DFT results

Crystal  System  Functional  Remark  Alloy formation energy referenced to the corresponding W2MoS3Se3 and W2MoTe3Se3 sheets [meV/atom]
W2MoTeS2Se3  sheet  PBE+rVV10L  doubtful: it includes the strain energy of another functional's geometry  8.674
W2MoTe2SSe3  sheet  DFT-HSE06  doubtful: it includes the strain energy of another functional's geometry  1.011